DFT results

When lanthanum- and aluminum-doped Pca2_1 Hf0.5Zr0.5O2 with the two dopants on 3.12% and 3.12% of the cation sites respectively and 1.56% of the O sites vacant for charge compensation (stress-free, one quasi-random Hf15Zr15LaAlO63 cell, lowest unconstrained path found for polarization reversal in 32 formula units) is calculated with r2SCAN+rVV10 (remark: not checked against measurements), the switching barrier is 33.7 meV per formula unit.
When C-substituted Pca2₁ ZrO2, 6.25% of cation sites (stress-free, one quasi-random Zr30C2O64 cell, lowest unconstrained path found for polarization reversal in 32 formula units) is calculated with DFT-PBEsol (remark: not checked against measurements), the switching barrier is 41.6 meV per formula unit.